{"formula": "gas-phase reaction Co(MeCp)2 + NH3 → Co(MeCp)(NH2) + MeCpH", "xc": "PBE0-D3(BJ)", "remark": "a ground state's spin is unsure", "magnitude of the transition state's imaginary frequency [cm-1]": 683, "N-H distance in the transition state (breaking bond) [Å]": 1.544, "Co-C distance in the transition state (breaking bond) [Å]": 3.051, "C-H distance in the transition state (forming bond) [Å]": 1.223, "Co-N distance in the transition state (forming bond) [Å]": 1.901}
{"formula": "gaseous LaBr2⁺", "case": "singlet, cation of: lanthanum dibromide", "xc": "ωB97X-D3(BJ)", "La-Br distance (center to ligand) [Å]": 2.618, "Br-La-Br angle [degrees]": 108}
{"formula": "unimolecular gas-phase decomposition of ScCl3(AsH3) to ScCl3 + AsH3", "xc": "PBE0-D3(BJ)//ωB97X-D3(BJ)", "remark": "not checked against measurements", "bond dissociation energy at 0 K [eV]": 0.82}
{"formula": "an O vacancy near the interface of amorphous SiO2 on amorphous InGaZnO4", "case": "1.5 Å into the amorphous SiO2 from interface 2, at a site bonded to 2 Si, Fermi level at the VBM of amorphous InGaZnO4, against O2 molecules", "xc": "HSE06", "remark": "one site in one model; not converged with the cell's size; not checked against measurements", "formation energy (charge +1) [eV]": 1.80}
{"formula": "NaPd3Si2", "sg": "Imm2", "case": "r2SCAN structure, axes c < a < b", "xc": "LAK + Boltzmann transport with a constant mean free path", "remark": "not checked against measurements", "transverse orbital magnetoresistance Δρ/ρ (averaged over three axes, with field times mean free path at 100 T nm) [%]": 1.8, "transverse orbital magnetoresistance Δρ/ρ (averaged over three axes, with field times mean free path at 1000 T nm) [%]": 58, "longitudinal orbital magnetoresistance Δρ/ρ (averaged over three axes, with field times mean free path at 100 T nm) [%]": 0.62, "longitudinal orbital magnetoresistance Δρ/ρ (averaged over three axes, with field times mean free path at 1000 T nm) [%]": 12}
{"formula": "amorphous InGaO_x (In/Ga = 3/1)", "case": "Ga atom (bonded to 4 O; 2.93 Å from the defect) at interstitial H (charge +1; as a hydroxyl; nearest metals In at 2.5 Å, In at 2.7 Å, In at 2.7 Å, Ga at 2.8 Å and Ga at 2.9 Å)", "xc": "r2SCAN", "remark": "not checked against measurements; a learned potential made the glass; includes a lasting rearrangement of the glass; without the cell's charged background, about 0.2 eV higher per unit of positive charge; with the core hole its sign may differ", "initial-state Ga 1s binding-energy shift (relative to its element's mean in the defect-free film) [eV]": 0.06, "initial-state Ga 1s binding-energy shift (relative to the same atom without the defect) [eV]": 0.14}
{"formula": "clean W(110)", "case": "ordered monolayer of the sulfonic acid C4H10O3S (R-SO3H → RSO3* + ½ H2, R = butyl), 3.54 × 10¹⁴ molecules/cm², 1 per cell", "xc": "BEEF-vdW on rev-vdW-DF2 geometries", "remark": "not checked against measurements", "reaction energy per molecule (from the uncoated surface and the gas, negative if favourable) [eV]": -2.21, "work function of the uncoated surface [eV]": 5.06}
{"formula": "germanium", "sg": "Fd-3m", "case": "Bi substituting for Ge at an intrinsic stacking fault (ISF) on (111), 0 charge state, dopant plus its carrier as at high doping levels, with respect to its bulk site", "xc": "r2SCAN (VASP)", "remark": "not checked against measurements", "site energy (0.4 Å from the fault's middle, in hexagonal stacking) [eV]": -0.108, "site energy (2.9 Å from the fault's middle, in hexagonal stacking) [eV]": -0.062, "site energy (3.7 Å from the fault's middle, in cubic stacking) [eV]": -0.054, "site energy (10.3 Å from the fault's middle, in cubic stacking) [eV]": -0.005}